DFT results

Mg2SeTe (space group R3m) by HSE06 hybrid DFT → calculated smallest direct gap 2.607 eV
tetragonal K2UO4 (space group I4/mmm, tetragonal) by HSE12 → calculated band gap 4.6 eV
TiRh2Ge (space group I4/mmm) by HSE06 hybrid DFT → volume 14 Å³/atom
monoclinic Sr2AuIn3 (space group Cm, monoclinic), V_In^0 (site 2 of 3), 24-atom host supercell, chemical potentials taken from the elemental phases by r2SCAN+D3(BJ)-ATM → formation energy 1.6 eV
SbSeCl (space group P63mc), As substituting for Se, 1 in 18 by BEEF-vdW → substitution energy 1.4 eV
sulphotsumoite (Bi3Te2S), Ti_Bi (next to 3 Bi), 1/18 substitution by r2SCAN+D3(BJ)-ATM → calculated gap between filled and empty levels 0.000 eV
orthorhombic LaPtGe2 (space group Cmcm, orthorhombic), (0 0 1) facet, 11.0 Å thin film by r2SCAN meta-GGA → mean distance to the nearest neighbour 2.670 Å, distance between the film's outermost nuclei 9.212 Å, shortest distance between two atoms 2.456 Å
orthorhombic AuAg4Sn (space group Amm2, orthorhombic), (0 1 0) facet, 9.2 Å thin film by r2SCAN meta-GGA → calculated band gap 0.0 eV
monoclinic Co3PdNi6 (space group P2_1/m, monoclinic), (0 1 0) facet, 5.2 Å thin film by DFT (PBEsol) → mean distance to the nearest neighbour 2.394 Å, distance between the film's outermost nuclei 3.871 Å, shortest distance between two atoms 2.366 Å
Hf2VS4Te2, Cl_S (next to 1 Hf and 2 V) in a sheet, 1/12 substitution by DFT (PBEsol) → density of states within about 0.4 eV of the Fermi level 0.399 states/eV per atom, spin polarisation near the Fermi level 47.52 %, largest spin moment on one atom 1.413 μB
Sr3PdGa3 (space group P-1), neutral H interstitial, 28-atom cell by DFT (PBEsol) → density of states within about 0.4 eV of the Fermi level 0.686 states/eV per atom
delta-AuSn (space group P6_3/mmc, hexagonal), Mg_Sn, 1/16 substitution by r2SCAN meta-GGA → density of states within about 0.4 eV of the Fermi level 0.305 states/eV per atom